r²SCAN+rVV10 gives a vacancy of O at the 180° domain wall on (010) in polar orthorhombic (Pca21) ZrO2 (with the tetragonal pattern reversed and the polar layers in register, which is locally Pbca, charge +2, defect at (0.25, 0.25, 0.25) of the non-polar parent's cell, 4-fold O site, one defect per 54 Å² of wall, wall moving with oxygen crossing the cation plane) (remark: not checked against measurements; uncorrected for its images' field, which can attract the wall) a domain-wall step barrier through the defect, easier direction of 1.095 eV, a harder-direction activation barrier for a domain-wall step across the defect of 1.166 eV, an overall DW propagation barrier across the defect site (easier direction) of 1.250 eV and an overall energy barrier for the domain wall to pass the defect, harder direction of 1.250 eV.